DFT results

wurtzite AlN in P63mc, Na on Al's site by DFT-HSE06 → shortest Na–N bond length, q = 0 2.16 Å, Δr(Na) from the lattice site, q = 0 0.06 Å